DFT results

Compound, System, Theory, Length of the defect's N-P bond [Å]
wurtzite GaN, "complex of the N self-interstitial and a P atom occupying a N lattice site (N_i–P_N), Cs geometry, charge q = 0", PBEsol at r2SCAN's lattice, 1.633